First-principles data

1. F_i near the a-Al<sub>2</sub>O<sub>3</sub>/a-InGaZn<sub>4</sub>O<sub>7</sub> interface, 0.9 Å into the amorphous Al2O3 from interface 1, bonded to 1 Al + 1 Ga + 1 Zn at charge -1, Fermi level at the VBM of amorphous InGaZn4O7, against F2 molecules: HISS (remark: one site in one model; not converged with the cell's size; not checked against measurements) formation energy of the -1 charge state -0.09 eV
2. Fe_B defect in a freestanding h-BN monolayer: r²SCAN+rVV10 (remark: the conduction band edge is a weakly bound state; such values missed their lab check) charge-state transition level (0/+) under the CBM 5.43 eV, charge-state transition level (-/0) under the CBM 1.87 eV
3. amorphous In-Ga-Zn-O (In:Ga:Zn = 5:1:3), O atom (bonded to 2 In and 2 Zn at 1.97 to 2.09 Å), sample 5, generated by quenching, no defect introduced: HSE06 on r²SCAN geometries (remark: such values missed their lab check; a learned potential made the glass; the sign means little, as η is near 1) C_Q(¹⁷O) -2.54 MHz
4. GaP, migration of the cobalt interstitial, path: the lowest for long-range travel, charge +1: DFT (r2SCAN) (remark: not checked against measurements) migration energy barrier 0.59 eV
5. non-crystalline In-Zn oxide of metal composition In:Zn = 2:1, O atom (bonded to 2 In and 2 Zn at 2.00 to 2.09 Å), sample 7, generated by quenching, no defect introduced: DFT (r2SCAN) (remark: such values missed their lab check; a learned potential made the glass) C_Q(¹⁷O) -2.09 MHz, quadrupolar asymmetry 0.66
6. SiH(CH<sub>3</sub>)<sub>2</sub>-OSiH<sub>3</sub> (cluster model of a silylated oxide or low-k film) undergoing Si-O bond cleavage by F⁻ in water, 3 additional explicit water molecules, 1 M etchant, associative mechanism: PBE0-D3(BJ)/SMD//B3LYP-D4 (remark: this method missed its lab check; the change with temperature is unreliable) log10 of the Eyring rate constant per bond (s⁻¹) at 80 °C and 1 M etchant 0.6
7. the first transition state in the aqueous cleavage of the Si-Ge bond of SiF3-Ge(SiH3)3 (a cluster model of SiGe) by HF2⁻, 3 further explicit waters, etchant at 1 mol/L, associative path; at this point: Si-F forms: ωB97M-V/SMD//B3LYP-D4 (remark: the vibrations don't confirm a saddle) Wiberg bond index (WBI) for the Si-Ge bond to the departing group 0.92, net atomic charge of the silicon centre from intrinsic atomic orbitals 1.70 e, partial charge on the leaving germanium from intrinsic atomic orbital analysis -0.35 e, Si-F Wiberg bond order (forming bond) 0.15
8. Si-Cl bond breaking on halogen-etched silicon with H2O as the attacking species (Si(SiH<sub>3</sub>)<sub>3</sub>-Cl cluster, aq.), in neat water with 2 additional explicit waters, associative route: r²SCAN-D4/SMD//B3LYP-D4 (remark: this method missed its lab check; the change with temperature is unreliable) log10 of the per-bond transition state theory rate in s⁻¹ at 80 °C in pure H2O 7.4, log10 of the per-bond transition state theory rate in s⁻¹ at 160 °C in pure H2O 6.8
9. Al(dmap)I2 adsorbed on Al-terminated NiAl(100), dmap: 1-dimethylamino-2-propoxide: detailed balance with unit sticking on optB88-vdW//rev-vdW-DF2 (remark: the same calculation in rev-vdW-DF2 missed its lab check on binding energies; some starts fell apart, so it may be short-lived) lg(k<sub>des</sub>/s⁻¹) at T = 200 °C -13.3, lg(k<sub>des</sub>/s⁻¹) at T = 300 °C -7.7, lg(k<sub>des</sub>/s⁻¹) at T = 400 °C -3.8
10. Rh(CH<sub>2</sub>CHCH<sub>2</sub>)<sub>3</sub>_ads on rhodium (100): rev-vdW-DF2 (remark: a bond is so stretched that an adsorbate may be little more than its pieces) d<sub>min</sub>(Rh_ads-Rh_surf) 2.58 Å, shortest C-Rh distance (adsorbate C, surface Rh) 2.08 Å, shortest H-Rh distance (adsorbate H, surface Rh) 1.87 Å, d<sub>max</sub>(Rh-C) within the adsorbate 2.23 Å, longest C-C bond length in the adsorbate 1.47 Å, carbon–hydrogen bond length in the adsorbate 1.16 Å
11. scission of surface-bound CHCHCC into surface-bound C<sub>2</sub>H<sub>2</sub> and C2 on the Co/Si termination of CoSi<sub>2</sub>(110): rev-vdW-DF2 (remark: this method missed its lab check) activation energy from the adsorbed reactant 1.15 eV
12. the gas-phase protolysis Cu(acac)2 + (CH3)3CNH2 → Cu((CH3)3CNH)(acac) + Hacac, Hacac: acetylacetone (enol), acac: acetylacetonate: collision-limit rate theory on PW6B95-D3(BJ)//ωB97X-D3(BJ) (remark: the same calculation in ωB97M-V missed its lab check on rates; no saddle was found, and the real rate may be far lower) log10 of an upper limit on the rate constant (cm³ molecule⁻¹ s⁻¹) at 100 °C in the high-pressure limit -21.3, log10 of an upper limit on the rate constant (cm³ molecule⁻¹ s⁻¹) at 200 °C in the high-pressure limit -18.6, log10 of an upper limit on the rate constant (cm³ molecule⁻¹ s⁻¹) at 300 °C in the high-pressure limit -16.8, log10 of an upper limit on the rate constant (cm³ molecule⁻¹ s⁻¹) at 400 °C in the high-pressure limit -15.5
13. reaction tmm* → CH2C(CH)CH2* + H* on Hf/N-terminated HfN(100), tmm: trimethylenemethane: r²SCAN+rVV10//rev-vdW-DF2 (remark: the same calculation in rev-vdW-DF2 missed its lab check) activation energy from the adsorbed reactant 1.56 eV
14. InAl<sub>3</sub>P<sub>4</sub> (No. 215), zinc-for-indium substitution, ordered alloy: DFT (r2SCAN) minimum Zn–P interatomic distance in charge state 0 2.36 Å, off-center displacement of Zn (charge state 0) 0.05 Å, minimum Zn–P interatomic distance in charge state -1 2.38 Å, off-center displacement of Zn (charge state -1) 0.01 Å
15. initially bare Al(100), then modified (added F: 0.8 per nm²), recoil ejection of F from the surface, kick along the outward normal to the F atom, which has 2 F-Al bonds to the surface and is outermost, 1.27 nm² cell at 0 K, one trajectory after a recoil of 5.873 eV: r²SCAN molecular dynamics (remark: the fragment may still share charge with the slab where its flight was stopped) restoring force F acting on the recoiling F atom at 7.15 fs 2.21 eV/Å, restoring force F acting on the recoiling F atom at 15.15 fs 2.31 eV/Å, restoring force F acting on the recoiling F atom at 22.84 fs 1.79 eV/Å, restoring force F acting on the recoiling F atom at 33.65 fs 1.30 eV/Å, restoring force F acting on the recoiling F atom at 46.44 fs 0.69 eV/Å, restoring force F acting on the recoiling F atom at 58.4 fs 0.32 eV/Å
16. InMe3 adsorbed on fluorinated α-Al2O3(0001), with 5.1 terminal F and 5.1 bridging F per nm², intact molecule, surface coverage 0.73 nm^-2: rev-vdW-DF2//r²SCAN+rVV10 (remark: not checked against measurements; partly dissociated, with a bond stretched by over 18%; at best metastable, as a reacted form is lower in r2SCAN+rVV10; a bond of the surface opens) ΔE<sub>ads</sub> (negative means binding) -1.22 eV